Calculated properties

formula	symmetry	case	method	remark	result
BaMoPO6	No. 149	-	r2SCAN	-	volume 13.7 Å³/atom
Ba2Cu2Cd2Te5	P-1	-	HISS	-	calculated band gap 1.84 eV
CsNaVF2Br4	No. 119	-	HSE06	-	volume 30.5 Å³/atom
Y4Co3Zn	No. 25	+1% biaxial strain in the (010) plane, other dimensions held	r2SCAN	doubtful: it relaxed to a cell whose proportions differ from the given one's by over 8%	net magnetic moment 0.23 μB/atom
Au6In2SnSb	No. 25	-	r2SCAN	-	density of states within about 0.2 eV of the Fermi level 0.376 states/eV per atom
Al2Ga2N2PAs	No. 38	Amm2 order with 67% unlike pairs	WC	-	calculated band gap 0.00 eV
AgCuIn2	P-6m2	-	r2SCAN	-	density of states within about 0.2 eV of the Fermi level 0.314 states/eV per atom
VAg8	No. 139	on the lattice of VPt8	rSCAN	-	density of states within about 0.2 eV of the Fermi level 0.507 states/eV per atom; spin polarisation near the Fermi level 37.82 %; largest spin moment on one atom 2.673 μB